Computed values

Compound & Symmetry & System & Theory & Remark & Result \\
\hline
hexagonal Y3NiZn2Al3 & P-62m, no. 189 & +1% uniaxial strain along [0001] & LAK & - & N(E) within ~0.2 eV of E_F 0.592 states/eV per atom \\
hexagonal LaSH & P-6m2, no. 187 & at 3 GPa & PBEsol+D3(BJ) & - & m_e* 0.36 m0 \\
LuCr2AlO6 & R3 & - & GGA-PBEsol & - & volume per atom 10.1 Å³ per atom \\
monoclinic Ba2CuAuAs2 & C2/m, no. 12 & +2.25% shear strain between [010] and [100] & r2SCAN-L & - & N(E) within ~0.4 eV of E_F 0.152 states/eV per atom \\
orthorhombic Ag3BiO4 & Fmm2, no. 42 & - & GGA-PBEsol & - & cell length a 7.201 Å; lattice parameter b 7.204 Å; unit-cell parameter c 10.34 Å; crystal density 7.386 g/cm3; mean nearest-neighbour (NN) spacing 2.146 Å \\
orthorhombic Zr2Nb2AlGa & Imma, no. 74 & - & r²SCAN & - & crystal density 6.709 g/cm3; mean nearest-neighbour (NN) spacing 2.793 Å; cell length a 5.485 Å; lattice parameter b 5.486 Å; unit-cell parameter c 30.59 Å \\
rhombohedral Sc4AuAg2Al & R-3m, no. 166 & - & BEEF-vdW & - & N(E) within ~0.2 eV of E_F 0.920 states/eV per atom \\
tetragonal CoPt3Al12 & P4/mmm, no. 123 & - & EAM (force field) & without LO-TO splitting & ω_max(Γ) 310 cm-1 \\
hexagonal Ti4InO3 & P63/mmc, no. 194 & - & GGA-PBEsol & - & elastic modulus C33 273.3 GPa; elastic modulus C44 119.6 GPa; isotropic Poisson ratio (VRH) 0.301; polycrystalline P-wave velocity 6.865 km s⁻¹; polycrystalline transverse sound velocity 3.663 km s⁻¹; θ_D^el 536.8 K \\
trigonal HfZrSnTe6 & P3m1, no. 156 & - & r2SCAN+rVV10 & - & crystal density 6.704 g/cm3; mean nearest-neighbour (NN) spacing 2.913 Å; cell length a 4.028 Å; unit-cell parameter c 20.34 Å; mean bond length between the Sn site and its 6 nearest neighbours 2.929 Å \\
LaCrCl2F4 & I4/mmm & spins alternating (110) planes & HSE & - & magnetic moment 0.00 μB per atom \\
tetragonal Ti2Nb3Ni5 & P4/mmm, no. 123 & - & GGA-PBEsol & - & incompressibility 142 GPa \\
trigonal Ta2W7 & P-3m1, no. 164 & on the lattice of V2W7 & BEEF-vdW & - & N(E) within ~0.2 eV of E_F 0.340 states/eV per atom \\
RuRhAl & Cmcm & on the lattice of RuCoAl & GGA-PBEsol & - & mean nearest-neighbour (NN) spacing 2.468 Å; mean bond length between the Rh site and its 14 nearest neighbours 2.699 Å \\
rhombohedral FeCu2Al4 & R3m, no. 160 & - & r²SCAN & - & volume per atom 13.6 Å³ per atom \\
MnAl12 & Im-3 & +1.5% biaxial strain in the (001) plane & HSE & - & calculated bandgap 0.00 eV \\